Simulation summary

Task: estimate the GIPAW in r2SCAN-L, on the structure from r2SCAN result for Be3B2C [Pnma] (element: B).
Answer: largest span of ¹¹B's shielding 30.4 ppm